First-principles data

With r2SCAN+rVV10, we obtain for the reaction Ga-O + NH3 → Ga-NH2 + H-O of one molecule with one Ga-O bond in amorphous Ga2O3 (at one 1.78 Å bond picked for a low transition state, with the attacked Ga bonded to 4 O, and the leaving O to 2 Ga at an angle of 140° to the bond, with the molecule beside it, before it reacts) (remark: a learned potential made the glass; other bonds change too) a distance from the attacked Ga to the leaving O of 1.90 Å, a distance from the attacked Ga to the molecule's N of 1.93 Å, a distance from the molecule's N to the transferred H of 1.02 Å and a distance from the leaving O to the transferred H of 3.40 Å.
Calculations on the reaction Ga-O + HCl → Ga-Cl + H-O of one molecule with one Ga-O bond in amorphous InGaZnO4 (at one 1.87 Å bond picked for a low transition state, with the attacked Ga bonded to 5 O, and the leaving O to 2 Ga and 1 Zn at angles of 115° and 123° to the bond, in the product) with r2SCAN+rVV10 (remark: a learned potential made the glass; other bonds change too; the molecule falls apart with no barrier; the attacked bond doesn't fully break) yield a distance from the attacked Ga to the leaving O of 1.95 Å, a distance from the attacked Ga to the molecule's Cl of 2.71 Å, a distance from the molecule's Cl to the transferred H of 2.88 Å and a distance from the leaving O to the transferred H of 1.06 Å.